1. Ga4AsSb3 (space group R3m, rhombohedral), (0001) in-plane biaxial strain of +3%: MACE-MPA-0+D3(BJ) (machine-learned potential) strain-induced change in total energy 17.00 meV/atom, average in-plane normal stress (+ tensile, − compressive) 3.188 GPa
2. CdInAlO4 (cadmium indium aluminum oxide) (space group R3m, rhombohedral): MACE-MPA-0 (machine-learned potential) (remark: without LO-TO splitting) highest-frequency Γ mode without LO–TO splitting 635 cm⁻¹